Calculated properties

Calculations on an O vacancy with 2 N in place of 2 O beside it near the interface of amorphous Al2O3 on ZnO(11-20) (0.5 Å into the a-Al₂O₃ from interface 1) with HSE (remark: one site in one model; the glass itself may hold the carrier; a nearby site is lower; a lower state of another sort isn't counted; this method missed its lab check) yield a transition level above valence band of ZnO (+2/+1) of 0.31 eV.